## β-Si3N4(0001) surface with 6.0 NH2 and 6.0 NH groups per nm², surface N atom (bonded to H and Si, and to Hf of the adsorbate; donating an H bond to N; 0.1 Å above the adsorbate-free surface's top heavy atom) beside the adsorbed product of the step N-H* + HfCp(NMe2)3 → N-Hf(C5H5)(NMe2)2* + HNMe2, coverage 0.67 per nm²
r2SCAN ΔSCF on r2SCAN+rVV10 geometries results
remark: its lab check passed, but had no case like this; the product may have lower forms
binding energy Eb of the nitrogen 1s level with respect to the vacuum level of the surface without adsorbates (calibrated to one measured line): 400.59 eV
binding energy offset of the nitrogen 1s photoemission peak from the substrate's own peak: 0.17 eV
N 1s initial-state shift vs. the substrate line: 0.23 eV
relaxation contribution to the N 1s chemical shift with respect to the substrate peak: -0.06 eV

## MoCl4 adsorbed on Mo(110) with an Zn precoverage of 14.3 nm⁻², 1.12 nm² cell
optB88-vdW//rev-vdW-DF2 results
remark: the same calculation in rev-vdW-DF2 missed its lab check on clean surfaces
adsorbate binding energy (negative = attractive): -2.24 eV

## reaction CH3CHC(O)CHCHCHCH* + O* → CH3CHC(O)CHCHCHC* + OH* on the Rh(111) surface
RPBE//rev-vdW-DF2 results
remark: not checked against measurements
ΔE_rxn (species adsorbed separately): 0.20 eV

## Zr_W defect in a free-standing 2H-WS2 monolayer
HSE06 results
remark: such values missed their lab check
(0/-) CTL above the VBM: 0.82 eV
(0/-) CTL below the CBM: 1.54 eV
(0/-1) charge transition level relative to the vacuum level: -5.29 eV
(-/2-) CTL above the VBM: 1.87 eV
(-/2-) CTL below the CBM: 0.50 eV
(-1/-2) charge transition level relative to the vacuum level: -4.25 eV

## amorphous InGaZnO4 with a surface OH concentration of 6.9 per nm², reaction O-InCl2* + H2O → O-InCl(OH)* + HCl (co-reactant's ligand exchange; following O-H* + InCl3 → O-InCl2* + HCl; the grafted In is bonded to three O of the surface), 1.16 nm² cell
r2SCAN+rVV10 results
remark: one patch of a glass that a learned potential made
In-O internuclear distance across the new bond in the optimized product structure: 2.11 Å

## GaF3(01-12) at its fivefold site, reaction Ga(hfac)* + F* + Hhfac(g) → Ga(hfac)2* + HF(g) at a top Ga atom (originally bonded to 5 F), 2.01 nm² cell
rev-vdW-DF2//r2SCAN+rVV10 results
remark: not checked against measurements; a state may be metastable
energy of reaction for ligand uptake: 0.87 eV

## SiO2 on unstrained Si0.75Ge0.25(001), Si atom (bonded to 4 O at 1.61 to 1.63 Å; 5.7 Å into the amorphous SiO2 from the interface) in a stack
HSE06 results
remark: one small model of the interface; the alloy is an ordered stand-in
ground-state IAO charge of Si: 1.86 e

## Rh(CH2CHCH2)2(a) + H(a) → Rh(CH2CHCH2)(a) + CH3CHCH2(a) step at the silicon-terminated (011) plane of the MnP-type phase of RhSi (indexed with b < a < c)
r2SCAN+rVV10//rev-vdW-DF2 results
remark: this method puts whole depositions too far uphill
ΔE_rxn (species adsorbed separately): -0.41 eV